Crystal	Space group	Functional	Remark	Magnetization M [μB/atom]
GdLa2O3	P-3m1, #164	HSE06	the magnetic order is undecided	0.00
Hf3SiN2	P6_3/mmc, #194	PBEsol	-	0.00